1. pristine (001) facet of m-HfO$_2$, surface Hf atom (bonded to 5 O, and to O of the adsorbate; 0.9 Å below the adsorbate-free surface's top heavy atom; one of 2 alike) beside reacted H2O (split into OH (on Hf) and H (on O)), coverage 0.95 per nm²: r2SCAN+rVV10 (remark: the surface is metastable, as it has a lower form; other products may be lower) shortest Hf-O bond distance 2.00 Å, longest Hf–O bond length 2.23 Å, d(Hf–O_ads) 2.21 Å